When a surface Ir atom (bonded to 9 Ir, and to Cl of the adsorbate; 0.1 Å above the adsorbate-free surface's top heavy atom; one of 2 alike) beside intact adsorbed HfCl4 on bare Ir(111) surface (coverage 0.98 per nm²) is calculated with PBEsol ΔSCF on r2SCAN+rVV10 geometries (remark: its lab check passed, but had no case like this), the E<sub>B</sub>(Ir 4f7/2) (E<sub>F</sub> = 0, calibrated to one experimental line) is 60.58 eV and the XPS chemical shift of Ir 4f7/2 from the substrate component is -0.23 eV.